homoepitaxial Cu adatom at a close-packed step of Cu(100), Ta solute atoms sitting in every other site of the step edge by transition-state theory on r2SCAN+rVV10 with PBEsol's prefactor (remark: this method missed its lab check on barriers; the slab's magnetism may be an artefact; the added element's arrangement is assumed) => rate constant k(25 °C) per path for terrace hops 15 s⁻¹, rate constant k(100 °C) per path for terrace hops 2800 s⁻¹, rate constant k(250 °C) per path for terrace hops 1.2e+06 s⁻¹, rate constant k(400 °C) per path for terrace hops 3.3e+07 s⁻¹
IGZO (ZnInGaO4) in R3m, Ta incorporated on the In sublattice (TaIn), ordered structure, charge state +2, phonon-carrier scattering neglected, defect concentration 1×10²⁰ cm⁻³, directionally averaged by HSE06 (partly with r2SCAN force constants) + T-matrix and Boltzmann transport (remark: the same calculation in r2SCAN missed its lab check on dopants that give free carriers; the defect's scattering is probably a little low; the real, disordered material conducts heat much less well) => lattice thermal conductivity at 300 K with defect scattering from force-constant changes only 21.5 W/mK
elementary step RhCl(PF3)* → RhCl* + PF3* on RhAl(110) with mixed Al/Rh termination by harmonic transition-state theory on rev-vdW-DF2 (remark: this method missed its lab check on barriers) => log10 of the forward rate constant in s⁻¹ at 200 °C 3.9, log10 of the forward rate constant in s⁻¹ at 300 °C 5.4, log10 of the forward rate constant in s⁻¹ at 400 °C 6.5, log10 k_b (s⁻¹ per site, unit coverages) at 300 °C 7.9
reaction 1/3 Ru3(CO)12(g) + 4 O3(g) → Ru(s) + 4 CO2(g) + 4 O2(g) by optB88-vdW//rev-vdW-DF2 (remark: this method missed its lab check, putting depositions too far uphill) => ZPE-uncorrected reaction energy (electronic energies only) -14.86 eV, reaction free energy at 200 °C with each gas at 1 bar -17.01 eV, reaction free energy at 300 °C with each gas at 1 bar -17.47 eV, reaction free energy at 400 °C with each gas at 1 bar -17.92 eV
gaseous HfCpF, name: (cyclopentadienyl)fluorohafnium by PBE0-D3(BJ)//ωB97X-D3(BJ) (remark: not checked against measurements) => adiabatic IP 6.40 eV, vertical electron affinity EA_v 0.54 eV, adiabatic electron affinity 0.55 eV, VDE of the anion 0.59 eV
Pd5Sr in P6/mmm by r2SCAN + Boltzmann transport (remark: this method missed its lab check) => ρ_ph along the a axis at 295 K 22.0 μΩ cm, phonon-limited electrical resistivity along c at 295 K 17.0 μΩ cm, orientationally averaged phonon-limited resistivity at 295 K 20.1 μΩ cm
reaction Ta((CH3)3CN)(N(CH3)2)3* → Ta(N(CH3)2)3* + (CH3)3CN* on Al-terminated Al3Ta(110) by optB88-vdW//rev-vdW-DF2 (remark: the same calculation in rev-vdW-DF2 missed its lab check) => activation barrier relative to the adsorbed reactant 1.51 eV, E_TS − E(gas-phase reactant) -1.18 eV
the reaction (Cp)* → CHCHCHCHCH* on Mo(110) by rev-vdW-DF2 => carbon–carbon distance in the transition structure (bond being broken) 2.00 Å, magnitude of the imaginary frequency at the transition state in the rigid-slab approximation 417 cm^-1, net Bader charge on the adsorbate in the activated complex -1.38 e, ΔZPE‡ (forward) -0.09 eV
alpha-quartz SiO2 in P3221, Er on Si's site, with the pure elements as reservoirs by r2SCAN with HSE06 band edges (remark: not converged with the cell's size; the guest's 4f shell is frozen; not checked against measurements) => ΔH_f (E_F = E_VBM + E_g/2) 1.03 eV, preferred defect charge q with the electron chemical potential at mid-gap -1 e
(-111)-oriented monoclinic HfO2 after surface hydroxylation (2.3 × 10¹⁴ terminal and 2.3 × 10¹⁴ bridging OH groups/cm²), surface O atom (bonded to H and Hf, and to Mo of the adsorbate; donating an H bond to O; 0.1 Å above the adsorbate-free surface's top heavy atom) beside intact adsorbed MoF6, adsorbate coverage of 0.76 per nm² by HSE06 ΔSCF on r2SCAN+rVV10 geometries (remark: its lab check passed, but had no case like this; partly dissociated, with a bond stretched by over 18%) => O 1s BE (vs. E_vac of the adsorbate-free surface, one-point calibration to experiment) 537.19 eV, O 1s core-level shift with respect to the substrate line 2.00 eV
silicon dangling bond back-bonded to three nitrogen atoms near the interface of Si3N4 on polar GaN faces, 5.1 Å into the amorphous Si3N4 from interface 2, the N face, (000-1), of GaN against Si3N4, total charge 0, reaction: Si• + HF → Si-F + H by r²SCAN (remark: one path at one site in one model; the start was held apart, and is no minimum; a higher saddle may be missing; more than one step, with one saddle converged; the path dips below its start; only H's modes are counted; not checked against measurements) => zero-point energy correction to the forward activation energy, with hydrogen -0.159 eV, ZPE correction to E_a,fwd with D in place of H -0.112 eV, ΔZPE‡_rev (H) 0.004 eV, ZPE correction to the reverse activation energy (D) 0.003 eV, ZPE(final state) − ZPE(initial state), H isotope -0.163 eV, reaction ZPE change, products minus reactants, with D -0.115 eV
gaseous NiCl2(py), name: dichloro(pyridine)nickel by binary-encounter-Bethe (BEB) theory on Hartree-Fock orbitals with an ωB97M-V threshold (remark: not checked against measurements; Hartree-Fock's electronic state may differ from DFT's) => electron-impact total ionization cross section (TICS) at 10 eV 0.00695 Å², electron-impact total ionization cross section (TICS) at 12 eV 0.481 Å², electron-impact total ionization cross section (TICS) at 15 eV 2.77 Å², electron-impact total ionization cross section (TICS) at 20 eV 6.79 Å², electron-impact total ionization cross section (TICS) at 30 eV 12.9 Å², electron-impact total ionization cross section (TICS) at 50 eV 18.4 Å²
unsupported (011) nanosheet comprising 8 cationic layers of m-ZrO2 (P21/c), 4 H2O adsorbed on each surface per 38 Å² cell by r2SCAN+rVV10 (remark: not checked against measurements) => average bond length in cation layer 1 from the surface (averaged over both surfaces) 2.144 Å, average bond length in cation layer 2 from the surface (averaged over both surfaces) 2.139 Å, average bond length in cation layer 3 from the surface (averaged over both surfaces) 2.143 Å, average bond length in cation layer 4 from the surface (averaged over both surfaces) 2.139 Å
Mg on Ta's site in amorphous Ta50N32O18, mean over sites by r²SCAN (remark: not checked against measurements; a learned potential made the glass) => substitution energy relative to bulk Mg and bulk Ta 0.14 eV
clean TiN(100) surface, tetrakis(dimethylamido)zirconium adsorbed on a full inhibitor layer of bis(dimethylamino)dimethylsilane (bound by SiMe2(NMe2)2 → SiC4H12N* + C2H6N*; 1.1 per nm²), less one molecule per cell,, cell footprint 1.78 nm² by transition-state theory on optB88-vdW//r2SCAN+rVV10 (remark: not checked against measurements; its electronic state is in doubt; with estimated vibrations) => Arrhenius desorption activation energy of the intact molecule at 250 °C 3.09 eV, common logarithm of k_des in s⁻¹ for the molecularly adsorbed species leaving intact at 150 °C -12.2, common logarithm of k_des in s⁻¹ for the molecularly adsorbed species leaving intact at 250 °C -5.1, common logarithm of k_des in s⁻¹ for the molecularly adsorbed species leaving intact at 350 °C -0.4
rutile titania, Pb incorporated on the Ti sublattice (PbTi) by r2SCAN with HSE06 band edges (remark: spin-orbit coupling matters here, and is left out; the host's gap is unsure; the carriers probably lie mostly on the host's atoms) => E(0/2-) - E_VBM 2.59 eV, E_CBM - E(0/2-) 0.79 eV